Calculated properties

With GFN1-xTB (tight binding), we obtain for NbW3S8 in Imm2 (-1% biaxial strain in the (010) plane) a volume of 16.6 Å³ per atom.